## the reaction Ir(CH2CHCH2)(CO)3* → Ir(CH2CHCH)(CO)3* + H* on Ir(211) precovered with 5.5 H per nm², 1.82 nm² cell
harmonic transition-state theory on optB88-vdW//rev-vdW-DF2 results
remark: the same calculation in rev-vdW-DF2 missed its lab check on clean surfaces' barriers; may be too fast, as any rise to the separated fragments isn't counted
log10(s_r) at 300 °C, with s_r the reactive sticking coefficient without blocking by the layer: 0.0

## a bilayer of PtSSe (Se-Pt-S from the bottom) on PtSSe (S-Pt-Se from the bottom) sliding from AbC AbC to AbC BcA stacking, sites lettered from the bottom, anions in capitals
DFT (LDA) results
remark: not checked against measurements
cell parameter a (kept at the isolated-layer value): 3.596 Å
interlayer slip barrier from AbC AbC stacking: 50.06 meV per unit cell
area-normalised sliding barrier from the AbC AbC stacking: 4.470 meV Å⁻²
sliding barrier relative to AbC BcA stacking: 11.77 meV per unit cell
peak interlayer shear stress out of AbC AbC stacking: 1173 MPa

## NiAl (space group Pm3̄m), V randomly substituted for Al, 11.8 per 100 lattice sites, i.e. 24% of the Al sublattice, ferromagnetic initialization
DFT-PBEsol results
RMS atomic displacement from lattice sites: 0.08 Å
maximum principal strain of any cell against the equal-volume ideal crystal, uncertainty up to 2 percentage points: 1.7 %

## MgZnO₂ (Pmc2₁) with 1.56% F on the O site, 6.6×10²⁰ F atoms/cm³, ordered alloy, periodic array of neutral dopants, site beside 2 Mg and 2 Zn, at the undoped r2SCAN lattice, site symmetry m, no spin-orbit coupling
LAK on r2SCAN geometries results
remark: not checked against measurements; another form is close in energy, and other methods may prefer it
VBM shift upon doping, with host-core alignment: -0.010 eV
spectral weight retained by the valence band edge: 94 %
F contribution to the valence band maximum: 0.0 %
E_C(doped) − E_C(undoped) with the host cores aligned: -0.070 eV
CBM spectral weight: 99 %
F character of the CBM: 0.7 %

## CH₃N(CH₃)CH₂CHCH₂ on the Ni/Si-terminated NiSi(010) surface (b < a < c setting)
RPBE//rev-vdW-DF2 results
remark: the same calculation in rev-vdW-DF2 missed its lab check on binding energies
harmonic Gibbs free energy of adsorption at 10 Pa and 200 °C: 0.36 eV
harmonic Gibbs free energy of adsorption at 10 Pa and 300 °C: 0.69 eV
harmonic Gibbs free energy of adsorption at 10 Pa and 400 °C: 1.01 eV

## Si adatom on Ni/Si-terminated δ-Ni2Si(001), without reconstruction, thermodynamically most stable termination
DFT-r2SCAN results
remark: this method missed its lab check on pure metals' adatoms; its lowest form is Ni vacancy plus Si adatom plus Ni adatom; this ideal face wouldn't be stable in equilibrium
hopping barrier along [010]: 0.65 eV
E_f + E_m, diffusion ∥ [010], stoichiometric, 300 °C: 1.44 eV
saddle-point energy for migration along [010] relative to the path's lowest metastable state: 0.57 eV
transition-state energy relative to the unreconstructed defect for migration along [010]: 0.57 eV
energy barrier to migration at right angles to [010]: 0.82 eV
total activation energy of diffusion (E_form + E_mig), direction perpendicular to [010], stoichiometric crystal at 300 °C: 1.62 eV

## gas-phase dissociative ionization e⁻ + CrO2(NMe2)2 → CrO2(NMe2)⁺ + NMe2 + 2 e⁻
ωB97M-V//ωB97X-D3(BJ) results
remark: not checked against measurements; the double hybrid and the other functionals disagree; spin-contaminated
thermodynamic threshold (T = 0 K): 10.94 eV

## protonolysis reaction SiBr₄(g) + (CH₃)₂NNH₂(g) → SiBr₃NHN(CH₃)₂(g) + HBr(g)
transition-state theory with Eckart tunneling on r2SCAN-D4//ωB97X-D3(BJ) results
remark: the same calculation in ωB97M-V missed its lab check on rates; part of the path wasn't followed, so the barrier may be higher
decadic logarithm of the reaction rate constant in cm³ per molecule per second at 100 °C in the high-pressure limit: -22.3
decadic logarithm of the reaction rate constant in cm³ per molecule per second at 200 °C in the high-pressure limit: -20.8
decadic logarithm of the reaction rate constant in cm³ per molecule per second at 300 °C in the high-pressure limit: -19.9
decadic logarithm of the reaction rate constant in cm³ per molecule per second at 400 °C in the high-pressure limit: -19.2

## β-Ga2O3 (space group C2/m), Na on Ga's site, on the Ga site with 6 O neighbours at a mean 2.00 Å, net spin 0 μB at charge 0 and 1 μB at charge -1
HISS results
remark: a lower electronic state was found; one vibration describes it poorly; such values missed their lab check
Huang–Rhys factor on the q = 0 potential energy surface, starting from the q = -1 structure: 34
effective phonon energy ħΩ in charge state 0, along the 0/-1 configuration coordinate: 99 meV
effective phonon energy ħΩ in charge state -1, along the 0/-1 configuration coordinate: 39 meV

## elementary step AlClI₂* + * → AlClI* + I* on Ni₂Al₃(101̄1) with Al termination
optB88-vdW//rev-vdW-DF2 results
remark: this method puts whole depositions too far uphill
ΔE of reaction with adsorbates at infinite separation: -0.06 eV

## the gas-phase insertion Ti(CH3)Cl3 + SiCl2 → Ti(SiCl2CH3)Cl3
r2SCAN-D4//ωB97X-D3(BJ) results
remark: the same calculation in ωB97M-V missed its lab check on activation energies
activation enthalpy ΔH‡ at 298 K for the singlet pathway from isolated reactants: 0.1 kJ/mol

## wurtzite AlN (space group P6₃mc), N interstitial paired with B substituting for Al (Nᵢ–B_Al), charge +1, spin 1, about Cs symmetry, nucleus: Al with 4 N at 1.84 to 2.02 Å, 2.02 Å from the atom with the most spin
PBEsol on HSE06 geometries results
remark: the ground state is unsure; the isotropic part lacks core polarization
isotropic ²⁷Al HFCC: 5.16 MHz
²⁷Al dipolar hyperfine coupling b (A_∥ = a_iso + 2b): 2.29 MHz

## hexagonal La₂O₃, Ni substituting for La (NiLa), net magnetization 6 μB (q = +3), 5 μB (q = +2)
DD-r2SCAN results
remark: the same atoms are lower as another defect; the spin is unsure; such values missed their lab check
luminescence band width at 0 K for capture of an electron by the defect with charge +3: 0.48 eV

## amorphous In-Ga oxide (In:Ga = 1:5), Ga atom (bonded to 4 O at 1.78 to 1.87 Å), defect-free, quenched sample 3
r2SCAN with semicore states results
remark: such values missed their lab check; a learned potential made the glass; the sign means little, as η is near 1
⁷¹Ga quadrupole coupling constant (C_Q): 20.9 MHz

## atomic N adsorbed on α-cristobalite SiO2(101) with 4.9 Cl per nm², θ = 0.61 nm⁻²
rev-vdW-DF2//r2SCAN+rVV10 results
remark: not checked against measurements; at best metastable, as a reacted form is lower in r2SCAN+rVV10
ΔE_ads (negative means binding): -0.11 eV
ΔE_ads relative to ½ N₂(g): 5.05 eV

## H₂O on (CH₃)₃CN-precovered Mo(110) (2.9 (CH₃)₃CN/nm²), surface cell area 1.75 nm²
r2SCAN+rVV10//rev-vdW-DF2 results
remark: the same calculation in rev-vdW-DF2 missed its lab check on clean surfaces
binding energy to the surface (negative if bound): -0.57 eV

## HI* dissociation step to H* + I* on tetragonal-phase MoSi₂(110), Mo/Si termination
harmonic transition-state theory on rev-vdW-DF2 results
remark: this method missed its lab check on barriers
log10(k_1/s⁻¹), forward step, T = 200 °C: 11.7
log10(k_1/s⁻¹), forward step, T = 300 °C: 11.9
log10(k_1/s⁻¹), forward step, T = 400 °C: 12.0
log10 of the reverse rate coefficient in s⁻¹ per surface site at 300 °C, for unit coverages of the reacting species: 1.4
common logarithm of the reaction probability per molecule striking the surface from the gas at 300 °C: 0.0

## amorphous gallium zinc oxide with an atomic Ga:Zn ratio of 5:1, O atom (bonded to 2 Ga and 2 Zn at 1.89 to 2.11 Å), no defects, quench #8
r2SCAN with semicore states results
remark: such values missed their lab check; a learned potential made the glass
¹⁷O NMR quadrupolar coupling parameter C_Q: 3.52 MHz

## 4H-SiC, Al substituting for C (AlC), 4H polytype, charge -1, on the C site with 4 Si at 1.89 Å, atom: Si with 3 C at 1.89 Å and 1 Al at 2.18 Å, 2.2 Å from the defect
r2SCAN ΔSCF results
remark: such values missed their lab check; metastable, as the same atoms form a lower defect; the frozen core may make Si's shifts 10 to 20% too large
Si 2p core-level shift relative to the same site in the perfect crystal: -1.76 eV
Si 2p binding energy minus its site-averaged value in the defect-free lattice: -1.75 eV
initial-state contribution to the Si 2p core-level shift relative to the same site in the perfect crystal: -1.51 eV
final-state contribution to the Si 2p core-level shift relative to the same site in the perfect crystal: -0.25 eV

## oxygen interstitial in melt-quenched amorphous InGaZnO₄ (270 K/ps), at a site where it rests at charge 0 as a peroxide ion, with O bonded to Ga at 1.84 Å, Zn at 2.01 Å, and O bonded to In at 2.13 Å, Fermi level at the conduction band minimum, against ½O2
DFT-HSE06 results
remark: a learned potential made the glass; not checked against measurements, and a related check on crystals missed; one site in one model
formation energy of the defect in the -2 charge state: -1.17 eV

## the reaction cyclo[C(CH3)(SiI2)CHCHCHCH]* → cyclo[C(CH3)(SiI)CHCHCHCH]* + I* on Si-terminated ZrSi2(021) (axes c < a < b)
RPBE//rev-vdW-DF2 results
remark: not checked against measurements
ΔE of reaction with adsorbates at infinite separation: -1.29 eV

## chlorinated rutile TiO2(110), with 2.6 terminal Cl and 2.6 bridging Cl per nm², surface Ti atom (bonded to 5 O, and to S of the adsorbate; 2.6 Å below the adsorbate-free surface's top heavy atom) beside intact adsorbed EtSH, coverage 0.87 per nm²
r2SCAN on r2SCAN+rVV10 geometries results
remark: less sure, as electrons probably drifted into a level that the hole pulls down
Bader charge of Ti with the core hole (hole charge included): 2.04 e

## near-interfacial V_O defect with one H atom added, a-HfO₂ on a-Al₂O₃, z = 0.9 Å into amorphous HfO₂, with z = 0 at interface 1
DFT-HSE06 results
remark: one site in one model; its depth differs with its charge; not checked against measurements
hydrogen binding energy (positive when bound, relative to the free atom) for E_F at the bottom of the conduction band of amorphous HfO₂: 3.61 eV

## the gas-phase dissociative electron attachment e⁻ + Rh(Me-amd) → Rh + Me-amd⁻, Me-amd: N,N'-dimethylacetamidinato
CCSD(T)//ωB97X-D3(BJ) results
remark: not checked against measurements; a ground state's spin is unsure; spin-contaminated; an atom's spin-orbit lowering may be too small
thermodynamic threshold (T = 0 K): 1.28 eV

## bare Ta(110), surface Ta atom (bonded to 10 Ta, and to N of the adsorbate; 0.4 Å above the adsorbate-free surface's top heavy atom) beside intact adsorbed SiMe3(NHSiMe3), coverage 0.81 per nm²
PBEsol ΔSCF on r2SCAN+rVV10 geometries results
remark: its lab check passed, but had no case like this
Ta 4f7/2 core-level binding energy (CLBE, Fermi-level reference, aligned to one measured peak): 22.38 eV
Ta 4f7/2 binding energy shift relative to the substrate peak: 0.82 eV

## InP (space group F4̄3m), Cu_i at the In core of the perfect 60° dislocation, Burgers vector 1/2⟨110⟩, line along ⟨110⟩, glide plane (111), core structure: glide set, with a 5/7 ring and a single period, one defect per 16.7 Å of line
DFT-r2SCAN results
remark: this method missed its lab check in Si; includes the potential of a charged line, which depends on the cell
defect–dislocation binding energy at E_F = E_V + 0.22 eV, positive for attraction: 0.11 eV
defect–dislocation binding energy at E_F = E_V + 0.89 eV, positive for attraction: 0.57 eV

## a shorted capacitor of wurtzite Al0.86Sc0.14N (0001) between Co(0001) electrodes, 8 cation planes thick, ordered alloy with zigzag chains of the rarer cation, hcp Co strained to fit the film, abrupt single-domain model
PBEsol with a finer k-mesh on r2SCAN+rVV10 geometries results
remark: the same calculation in HSE06 missed its lab check; an electrode reconstructed
electron barrier height for polarization directed away from the interface: 1.57 eV
electron Schottky barrier height with polarization pointing toward the interface: 1.77 eV
p-type SBH (polarization away from the interface): 1.82 eV
hole barrier Φ_h at the interface with positive bound polarization charge: 1.62 eV

## monoclinic HfO2(010) between TiN(001) electrodes, N atom (bonded to 5 Ti at 2.10 to 2.18 Å and 1 Hf at 2.17 Å; 3.0 Å from the defect's centre; in the electrode's outer plane) at an N vacancy (in the electrode's outer plane) in a stack
PBEsol ΔSCF on r2SCAN geometries results
remark: atoms' shifts narrowly missed their lab check; one small model of the interface; the stack has a lower, rebuilt form
XPS binding-energy shift of N 1s from the same atom's defect-free value: 0.20 eV
ΔE_B^initial(N 1s) vs. the same atom without the defect: 0.15 eV
N 1s ΔBE, final-state part (with defect minus without, same atom): 0.05 eV

## fluorinated monoclinic HfO₂(1̄11) surface with 18.3 F atoms per nm², one impact of a neutral 50 eV Xe atom, at normal incidence onto a 0 K slab, aimed 0.1 Å from the highest Hf, flight line 0.54 Å from F (1.8 Å above the top) and 0.10 Å from Hf (at the top), depth below the top host atom, heights above it negative
r2SCAN molecular dynamics results
remark: one trajectory, not a mean
slab KE at t = 346.9 fs: 15.43 eV
slab KE at t = 512.1 fs: 11.02 eV

## acetic acid adsorbed on GaN(10-10), with one F on each top Ga and one H on each top N, molecular adsorbate, areal density 1.01 nm⁻²
r2SCAN+rVV10 results
Q_Bader(adsorbate), net: 0.02 e
ΔE_vac on adsorption: -0.76 eV

## unpassivated GaSb(110) surface, etch step *SbH2 + *SbH → *Sb + SbH3(g) (SbH3 forming from SbH2 and a neighbouring SbH; once the site has reacted with 3 HCl), 1.58 nm² surface cell
HSE06-D3(BJ)//r2SCAN+rVV10 results
remark: not checked against measurements; a better way to the gas may need less; includes a rearrangement after desorption; other bonds change too
energy required to desorb the volatile reaction product: 1.00 eV

## tetragonal SrTiO₃, interstitial H paired with Al substituting for Ti (Hᵢ–Al_Ti), charge 0, atom: Sr with 1 H at 2.40 Å and 12 O at 2.57 to 3.00 Å, 2.4 Å from the defect
PBEsol ΔSCF on r2SCAN geometries results
remark: such values missed their lab check, which had only other elements
change in strontium 3d binding energy from its perfect-crystal value: -0.06 eV